Compound & Case & Method & Remark & C_Q(²H) [MHz] & Asymmetry η$_Q$ of the quadrupole coupling tensor \\
\hline
amorphous InGaZnO4 of low density (4.75 g/cm³) & H atom (of a hydroxyl; nearest O at 0.999 and 1.68 Å; its O has In at 2.18 Å (which has 5 O), In at 2.26 Å (5 O), In at 2.28 Å (5 O)) at interstitial H (charge +1; as a hydroxyl; nearest metals In at 2.5 Å, In at 2.5 Å, Zn at 2.6 Å, In at 2.7 Å and In at 2.7 Å) & LAK on r²SCAN geometries & such values missed their lab check, which had only other elements; a learned potential made the glass & 0.189 & 0.05 \\